First-principles data

Formula & System & Functional & Remark & Result \\
\hline
bare rutile GeO2(110) & ordered monolayer of the sulfonic acid C12H26O3S (R-SO3H → RSO3* + H*, R = dodecyl, H* on a surface anion), 3.74 molecules per nm², 2 per cell & rev-vdW-DF2 & not checked against measurements; sensitive to the slab's thickness & SAM formation energy per molecule vs the unfunctionalized surface and gas-phase precursor (negative if exothermic) -2.88 eV; area-normalized reaction energy with respect to the uncoated substrate and the vapor (negative values favorable) -10.8 eV/nm² \\
bare (111)-oriented iridium surface & ordered monolayer of the carboxylic acid C13H10O2 (R-COOH → RCOO* + ½ H2, R = biphenyl-4-yl), 4.49 molecules per nm², 2 per cell & rev-vdW-DF2 & not checked against measurements; a thicker slab probably binds a little more strongly & SAM formation energy per molecule vs the unfunctionalized surface and gas-phase precursor (negative if exothermic) -1.41 eV; area-normalized reaction energy with respect to the uncoated substrate and the vapor (negative values favorable) -6.3 eV/nm² \\
bare (110)-oriented molybdenum surface & ordered monolayer of the sulfonic acid C10H5F17O3S (R-SO3H → RSO3* + ½ H2, R = 1H,1H,2H,2H-perfluorodecyl), 2.38 molecules per nm², 1 per cell & BEEF-vdW on rev-vdW-DF2 geometries & not checked against measurements & SAM formation energy per molecule vs the unfunctionalized surface and gas-phase precursor (negative if exothermic) -2.91 eV; WF of the uncoated surface 4.80 eV \\
bare Rh(111) & ordered monolayer of the carboxylic acid C3H6O2 (R-COOH → RCOO* + ½ H2, R = ethyl), 4.6 molecules per nm², 2 per cell & rev-vdW-DF2 & not checked against measurements & SAM formation energy per molecule vs the unfunctionalized surface and gas-phase precursor (negative if exothermic) -1.03 eV; area-normalized reaction energy with respect to the uncoated substrate and the vapor (negative values favorable) -4.7 eV/nm²; WF of the uncoated surface 5.46 eV \\
pristine (110) face of NiAl & ordered monolayer of the thiol C6H5F9S (R-SH → RS* + ½ H2, R = 1H,1H,2H,2H-perfluorohexyl), 2.47 molecules per nm², 2 per cell & optB88-vdW on rev-vdW-DF2 geometries & not checked against measurements & SAM formation energy per molecule vs the unfunctionalized surface and gas-phase precursor (negative if exothermic) -1.73 eV \\
ZrO$_2$(001) (monoclinic, clean surface) & ordered monolayer of the carboxylic acid C19H38O2 (R-COOH → RCOO* + H*, R = octadecyl, H* on a surface anion), 3.73 molecules per nm², 1 per cell & r2SCAN+rVV10 on rev-vdW-DF2 geometries & not checked against measurements; the surface may rebuild to a lower form; includes a rearrangement of the surface & SAM formation energy per molecule vs the unfunctionalized surface and gas-phase precursor (negative if exothermic) -3.98 eV \\
bare (110)-oriented tungsten surface & ordered monolayer of the phosphonic acid C6H2F5O3P (R-PO(OH)2 → RPO3H* + ½ H2, R = pentafluorophenyl), 4.04 molecules per nm², 2 per cell & optB88-vdW on rev-vdW-DF2 geometries & not checked against measurements & SAM formation energy per molecule vs the unfunctionalized surface and gas-phase precursor (negative if exothermic) -3.40 eV \\
bare (111)-oriented silver surface & ordered monolayer of the phosphonic acid C12H11O3P (R-PO(OH)2 → RPO3H* + ½ H2, R = biphenyl-4-yl), 3.97 molecules per nm², 2 per cell & r2SCAN+rVV10 on rev-vdW-DF2 geometries & not checked against measurements & SAM formation energy per molecule vs the unfunctionalized surface and gas-phase precursor (negative if exothermic) -2.05 eV; WF of the uncoated surface 4.55 eV \\
pristine (10-10) face of GaN & ordered monolayer of the sulfonic acid C8H18O3S (R-SO3H → RSO3* + H*, R = octyl, H* on a surface anion), 2.43 molecules per nm², 2 per cell & r2SCAN+rVV10 on rev-vdW-DF2 geometries & not checked against measurements & SAM formation energy per molecule vs the unfunctionalized surface and gas-phase precursor (negative if exothermic) -4.64 eV \\
bare (0001)-oriented cobalt surface & ordered monolayer of the alcohol C10H5F17O (R-OH → RO* + ½ H2, R = 1H,1H,2H,2H-perfluorodecyl), 3.81 molecules per nm², 2 per cell & r2SCAN+rVV10 on rev-vdW-DF2 geometries & not checked against measurements & SAM formation energy per molecule vs the unfunctionalized surface and gas-phase precursor (negative if exothermic) -1.77 eV; WF of the uncoated surface 5.12 eV \\
bare Al(111) & ordered monolayer of the alkyne C8H6 (R-C≡CH → RCC* + ½ H2, R = phenyl), 3.63 molecules per nm², 1 per cell & BEEF-vdW on rev-vdW-DF2 geometries & not checked against measurements; a thicker slab binds a little more weakly & SAM formation energy per molecule vs the unfunctionalized surface and gas-phase precursor (negative if exothermic) -0.64 eV \\
clean rutile TiO$_2$(110) slab & ordered monolayer of the carboxylic acid C13H10O2 (R-COOH → RCOO* + H*, R = biphenyl-4-yl, H* on a surface anion), 2.61 molecules per nm², 1 per cell & rev-vdW-DF2 & not checked against measurements; sensitive to the slab's thickness & SAM formation energy per molecule vs the unfunctionalized surface and gas-phase precursor (negative if exothermic) -2.18 eV; area-normalized reaction energy with respect to the uncoated substrate and the vapor (negative values favorable) -5.7 eV/nm² \\
hydroxylated α-Al2O3(0001), with 15.3 bridging OH per nm² & ordered monolayer of the silanetriol C6H3F5O3Si (O-H* + R-Si(OH)3 → O-Si(OH)2R* + H2O, R = pentafluorophenyl), 2.56 molecules per nm², 1 per cell & r2SCAN+rVV10 on rev-vdW-DF2 geometries & not checked against measurements; the silanes aren't cross-linked & SAM formation energy per molecule vs the unfunctionalized surface and gas-phase precursor (negative if exothermic) -0.66 eV \\
pristine (100) face of MgO & ordered monolayer of the sulfonic acid C12H26O3S (R-SO3H → RSO3* + H*, R = dodecyl, H* on a surface anion), 4.55 molecules per nm², 2 per cell & BEEF-vdW on rev-vdW-DF2 geometries & not checked against measurements & SAM formation energy per molecule vs the unfunctionalized surface and gas-phase precursor (negative if exothermic) -2.35 eV \\
HfO$_2$(-111) (monoclinic, clean surface) & ordered monolayer of the carboxylic acid C7H5F9O2 (R-COOH → RCOO* + H*, R = 1H,1H,2H,2H-perfluorohexyl, H* on a surface anion), 2.29 molecules per nm², 1 per cell & BEEF-vdW on rev-vdW-DF2 geometries & not checked against measurements & SAM formation energy per molecule vs the unfunctionalized surface and gas-phase precursor (negative if exothermic) -2.62 eV \\
bare (111)-oriented platinum surface & ordered monolayer of the carboxylic acid C19H38O2 (R-COOH → RCOO* + ½ H2, R = octadecyl), 5 molecules per nm², 1 per cell & optB88-vdW on rev-vdW-DF2 geometries & not checked against measurements & SAM formation energy per molecule vs the unfunctionalized surface and gas-phase precursor (negative if exothermic) -2.33 eV \\